First-principles data

compound; space group; case; method; remark; result
tantalum metal (Ta); Im-3m, no. 229; freestanding 0.47 nm (110) film, 2-monolayer film, J ∥ [001], 300 K; PBEsol on rescaled r²SCAN geometries; not checked against measurements; "conductance per unit width in the ballistic limit 13.6 G₀/nm; ballistic electrical conductance divided by cross-section area 2.27 ×10¹⁵ S/m²; Sharvin conductance per unit area relative to the bulk value 1.23; conductivity normalised by its bulk value at the same constant τ 1.20"
amorphous InGaZnO4 of low density (4.75 g/cm³); -; "Zn atom (with a share of the trapped electrons; neighbours O at 1.96, 2.05 and 2.05 Å; nearest metal In at 2.70 Å; 3.64 Å from the defect) at interstitial H (charge -1; as a hydroxyl; nearest metals Zn at 2.5 Å, In at 2.9 Å, Ga at 3.3 Å, Ga at 3.4 Å and Zn at 3.6 Å)"; LAK ΔSCF on r²SCAN geometries; "not checked against measurements; a learned potential made the glass; it may ionize in a larger cell; metals trap two of the electrons, and in HSE06 such forms are almost never as stable as charge +1; without the cell's charged background, about 0.2 eV higher per unit of positive charge"; Zn 2p core-level shift (CLS) from the mean Zn binding energy in the pristine film -0.28 eV